LiSrSmS3 (C2/m) / r²SCAN / mean Li Bader volume: 4.0 Å^3 / mean Sr Bader volume: 19.0 Å^3 / mean Sm Bader volume: 17.4 Å^3 / mean S Bader volume: 33.3 Å^3
Na3AgCl6 (P21/c) / r²SCAN+rVV10 / mean Na Bader volume: 9.4 Å^3 / mean Ag Bader volume: 15.7 Å^3 / mean Cl Bader volume: 31.6 Å^3
Hf4GaC3 (P63/mmc) / r²SCAN / mean Hf Bader volume: 12.3 Å^3 / mean Ga Bader volume: 23.9 Å^3 / mean C Bader volume: 14.0 Å^3
Ba3CdIrO6 (R-3c) / r²SCAN / mean Ba Bader volume: 23.0 Å^3 / mean Cd Bader volume: 16.5 Å^3 / mean Ir Bader volume: 11.9 Å^3 / mean O Bader volume: 13.3 Å^3
La3NiPt3 (Imm2) / r²SCAN / mean La Bader volume: 21.8 Å^3 / mean Ni Bader volume: 16.5 Å^3 / mean Pt Bader volume: 27.7 Å^3
Ba2Ag5Ga4 (Fmmm) / r²SCAN / mean Ba Bader volume: 27.9 Å^3 / mean Ag Bader volume: 23.5 Å^3 / mean Ga Bader volume: 20.5 Å^3
Mn8Co (I4/mmm) / r²SCAN / mean Mn Bader volume: 14.0 Å^3 / mean Co Bader volume: 14.6 Å^3
SrLaFeSnO6 (Pc) / r²SCAN+U / mean Sr Bader volume: 15.7 Å^3 / mean La Bader volume: 17.9 Å^3 / mean Fe Bader volume: 7.5 Å^3 / mean Sn Bader volume: 9.5 Å^3 / mean O Bader volume: 12.9 Å^3
ScCrP (P-62m) / r²SCAN / mean Sc Bader volume: 10.5 Å^3 / mean Cr Bader volume: 13.3 Å^3 / mean P Bader volume: 21.4 Å^3
Ta4NbRu3 (P4/mmm) / r²SCAN / mean Ta Bader volume: 14.3 Å^3 / mean Nb Bader volume: 15.3 Å^3 / mean Ru Bader volume: 18.8 Å^3
RbY(SeO4)2 (P-3) / r²SCAN / mean Rb Bader volume: 27.8 Å^3 / mean Y Bader volume: 12.6 Å^3 / mean Se Bader volume: 8.5 Å^3 / mean O Bader volume: 18.6 Å^3
Zr3Ti2Cu3 (Immm) / r²SCAN / mean Zr Bader volume: 17.1 Å^3 / mean Ti Bader volume: 14.6 Å^3 / mean Cu Bader volume: 19.4 Å^3
CsRb2H3 (P-3m1) / r²SCAN+rVV10 / mean Cs Bader volume: 41.3 Å^3 / mean Rb Bader volume: 32.1 Å^3 / mean H Bader volume: 20.5 Å^3
IrIn8Bi2 (P-1) / r²SCAN / mean Ir Bader volume: 24.8 Å^3 / mean In Bader volume: 25.2 Å^3 / mean Bi Bader volume: 36.8 Å^3
Ag2CrBr6 (P-1) / r²SCAN+U+rVV10 / mean Ag Bader volume: 18.8 Å^3 / mean Cr Bader volume: 10.1 Å^3 / mean Br Bader volume: 31.9 Å^3
HgIn2IBr (C2/m) / r²SCAN+rVV10 / mean Hg Bader volume: 32.4 Å^3 / mean In Bader volume: 27.9 Å^3 / mean I Bader volume: 47.1 Å^3 / mean Br Bader volume: 37.9 Å^3
LiInGaCl5 (C2/c) / r²SCAN+rVV10 / mean Li Bader volume: 3.9 Å^3 / mean In Bader volume: 30.2 Å^3 / mean Ga Bader volume: 11.0 Å^3 / mean Cl Bader volume: 32.7 Å^3
C22H14Cl2F4N6O2Zn (C2) / r²SCAN+rVV10 / mean F Bader volume: 15.3 Å^3
CaMg3(CO3)4 (R32) / r²SCAN / mean Ca Bader volume: 12.1 Å^3 / mean Mg Bader volume: 4.7 Å^3 / mean C Bader volume: 2.8 Å^3 / mean O Bader volume: 13.8 Å^3
Tl3Zn2NiF9 (P-3m1) / r²SCAN+U / mean Tl Bader volume: 23.7 Å^3 / mean Zn Bader volume: 8.6 Å^3 / mean Ni Bader volume: 8.8 Å^3 / mean F Bader volume: 12.4 Å^3
Nd2GeCl2 (P-3m1) / r²SCAN+rVV10 / mean Nd Bader volume: 20.9 Å^3 / mean Ge Bader volume: 34.6 Å^3 / mean Cl Bader volume: 32.0 Å^3
Ag5PTe2S4 (Amm2) / r²SCAN / mean Ag Bader volume: 20.9 Å^3 / mean P Bader volume: 11.0 Å^3 / mean Te Bader volume: 32.7 Å^3 / mean S Bader volume: 24.1 Å^3
Sr2RuRhGe2 (P-4m2) / r²SCAN / mean Sr Bader volume: 22.3 Å^3 / mean Ru Bader volume: 19.7 Å^3 / mean Rh Bader volume: 19.7 Å^3 / mean Ge Bader volume: 27.4 Å^3
TlPa(BO3)2 (C2/c) / r²SCAN / mean Tl Bader volume: 29.8 Å^3 / mean Pa Bader volume: 16.0 Å^3 / mean B Bader volume: 1.7 Å^3 / mean O Bader volume: 16.6 Å^3